Simulation summary

a shorted capacitor of wurtzite Al0.86Sc0.14N (0001) between Ir(111) electrodes (8 cation planes thick, ordered alloy with zigzag chains of the rarer cation, fcc Ir strained to fit the film, abrupt single-domain model, at the interface that the polarization points away from) was studied in r²SCAN+rVV10 (remark: not checked against measurements), where its density of atomic contacts across the interface between film-side Al and electrode-side Ir equals 11.5 per nm², its closest Al(film)···Ir(electrode) contact equals 2.84 Å and its average length of interfacial contacts between Al atoms of the film and Ir atoms of the electrode equals 2.91 Å.